compound & symmetry & functional & result \\
\hline
orthorhombic La6RhAg5 & Cmmm, #65 & r2SCAN meta-GGA & number of 5d electrons per lanthanum atom in filled states 2.3; mean energy of the filled lanthanum 5d states measured from the Fermi level -1.79 eV; number of 4f electrons per lanthanum atom in filled states 0.2; mean energy of the filled lanthanum 4f states measured from the Fermi level -1.61 eV; number of 4d electrons per rhodium atom in filled states 8.3; mean energy of the filled rhodium 4d states measured from the Fermi level -2.34 eV \\
hexagonal BaCaS2 & P6_3/mmc, #194 & r²SCAN+rVV10 & number of 5p electrons per barium atom in filled states 6.0; occupied Ba 5p band centre relative to the VBM -12.01 eV; number of 3p electrons per sulfur atom in filled states 5.4; occupied S 3p band centre relative to the VBM -1.33 eV \\
monoclinic Rb2ReI4Br2 & C2/m, #12 & r²SCAN+rVV10 & number of 4p electrons per bromine atom in filled states 5.4; occupied Br 4p band centre relative to the VBM -2.34 eV \\
triclinic BaBeP2O7 & P-1, #2 & r2SCAN meta-GGA & number of 5p electrons per barium atom in filled states 5.9; occupied Ba 5p band centre relative to the VBM -10.21 eV; number of 3p electrons per phosphorus atom in filled states 1.1; occupied P 3p band centre relative to the VBM -5.36 eV; number of 2p electrons per oxygen atom in filled states 5.1; occupied O 2p band centre relative to the VBM -2.85 eV \\
tetragonal YPt2Au & I-4m2, #119 & r2SCAN meta-GGA & number of 4d electrons per yttrium atom in filled states 2.2; mean energy of the filled yttrium 4d states measured from the Fermi level -3.27 eV; number of 5d electrons per platinum atom in filled states 9.1; mean energy of the filled platinum 5d states measured from the Fermi level -2.70 eV; number of 5d electrons per gold atom in filled states 9.6; mean energy of the filled gold 5d states measured from the Fermi level -4.60 eV \\
tetragonal BaMgSbF & P4/nmm, #129 & r²SCAN+rVV10 & number of 2p electrons per fluorine atom in filled states 5.7; occupied F 2p band centre relative to the VBM -5.47 eV \\
tetragonal FeBON & P4/nmm, #129 & r2SCAN meta-GGA & number of 3d electrons per iron atom in filled states 6.6; mean energy of the filled iron 3d states measured from the Fermi level -3.27 eV; number of 2p electrons per boron atom in filled states 1.1; mean energy of the filled boron 2p states measured from the Fermi level -8.22 eV; number of 2p electrons per oxygen atom in filled states 4.4; mean energy of the filled oxygen 2p states measured from the Fermi level -7.03 eV \\
trigonal Cs3SrPb2F9 & P-3m1, #164 & r2SCAN meta-GGA & number of 5p electrons per cesium atom in filled states 5.9; occupied Cs 5p band centre relative to the VBM -7.48 eV; number of 6s electrons per lead atom in filled states 1.9; occupied Pb 6s band centre relative to the VBM -5.06 eV; number of 6p electrons per lead atom in filled states 0.7; occupied Pb 6p band centre relative to the VBM -4.08 eV \\
BaMgGeS4 & Fdd2 & r²SCAN+rVV10 & number of 5p electrons per barium atom in filled states 6.0; occupied Ba 5p band centre relative to the VBM -11.30 eV; number of 4s electrons per germanium atom in filled states 1.2; occupied Ge 4s band centre relative to the VBM -9.39 eV; number of 4p electrons per germanium atom in filled states 2.2; number of 3p electrons per sulfur atom in filled states 5.0 \\
In2TiTa2S6 & C2/m & r2SCAN meta-GGA & number of 3p electrons per sulfur atom in filled states 4.5; mean energy of the filled sulfur 3p states measured from the Fermi level -4.02 eV \\
tetragonal Mg2Pd5ZnSi2 & P4/mbm, #127 & r2SCAN meta-GGA & number of 4d electrons per palladium atom in filled states 9.4; mean energy of the filled palladium 4d states measured from the Fermi level -3.77 eV; number of 3d electrons per zinc atom in filled states 10; mean energy of the filled zinc 3d states measured from the Fermi level -7.43 eV; number of 3p electrons per silicon atom in filled states 3.1; mean energy of the filled silicon 3p states measured from the Fermi level -4.46 eV \\
PuPdPt2 & P4/mmm & r2SCAN meta-GGA & number of 6d electrons per plutonium atom in filled states 2.7; mean energy of the filled plutonium 6d states measured from the Fermi level -3.78 eV; number of 5f electrons per plutonium atom in filled states 5.1; mean energy of the filled plutonium 5f states measured from the Fermi level -1.75 eV; number of 4d electrons per palladium atom in filled states 9.2; mean energy of the filled palladium 4d states measured from the Fermi level -3.16 eV \\